An Oᵢ (q = 0) center in Ta₅WMo₆ (Immm) (vs. pure elements, 24 atoms/cell) was studied in GAM (remark: doubtful: it includes the strain energy of another functional's geometry), where its defect formation energy equals 0.11 eV. Within MACE-MPA-0 (machine-learned potential), a neutral Ge vacancy (8-fold site) in SrMg4Ge3 (P4/mmm) (32-atom cell, from the pure elements) is found to have a defect formation energy of 1.82 eV.